Calculated properties

Nb₆STe (space group Pm3̄), 1 + 1 superlattice by DFT-HSE06 -> volume 17.0 Å³ per atom